First-principles data

Q: What does DD-r2SCAN give for Cu on Zn's site next to interstitial Zn in wurtzite ZnO (P63mc) (in its lowest form at each charge) (remark: not checked against measurements)?
A: The relaxation volume in charge state +1 with the Fermi level at the valence band maximum is 15.4 Å³, the V$_{rel}$ (q = +1, E$_F$ = CBM) is 17.9 Å³, the formation energy shift per percent of tensile biaxial (001) strain, q = +1, at E$_F$ = E$_V$ is -131 meV/%, the dE_f/dε for uniaxial stress ∥ [100] (ε > 0 in tension, q = +1, E$_F$ = E$_{VBM}$, min. over orientations) is -41 meV/% and the formation energy change per unit tensile strain under [100] uniaxial stress, highest value over orientations, q = +1, E$_F$ at the valence band maximum is -25 meV/%.

Task: estimate the r2SCAN meta-GGA result for (100) cleavage through a layer of substitutional Si on Mo sites in molybdenum (Mo) (Im-3m, cubic) (silicon sheet concentration 2.52/nm², equivalent to 1 in every 4 primitive planar cells, neutral supercell, to be split at an interlayer distance of 1.58 Å, Si in the still intact crystal) (remark: r2SCAN probably overstates the clean faces' magnetism).
Answer: q$_{Bader}$(Si) -0.55 e, shortest silicon-molybdenum distance 2.733 Å and dilation normal to the plane of the sheet -0.04 Å

Task: estimate the ωB97X-D3(BJ) result for the transition state of the gas-phase reaction Ru(C2H5)Cp(CO)2 + SiF(OH)(OSiH3)2 → Ru(OSiF(OSiH3)2)Cp(CO)2 + C2H6 (singlet path, step 1 of 2; second reactant: a molecular model of a silanol beside a fluoride; surface modeled: silica).
Answer: H–C separation for the bond created by the reaction 1.28 Å and bond order (Mayer) of the H–C bond formed on going from reactants to products 0.47

Q: What does r2SCAN+rVV10 give for Y single atom on free-standing 1L h-BN with a 5-7-7-5 Stone-Wales defect (adsorbed from above) (remark: the atom heals the defect)?
A: The net atomic charge of Y from Bader analysis is 1.05 e, the Hirshfeld-partitioned spin magnetization on Y is 0.86 μ_B, the total spin magnetic moment is 1 μ_B, the distance of closest approach between Y and N atoms is 2.39 Å and the distance of closest approach between Y and B atoms is 2.40 Å.